When Sr2Pd3O5 (Cmmm) is calculated with r²SCAN, the E_f is -1.50 eV/atom.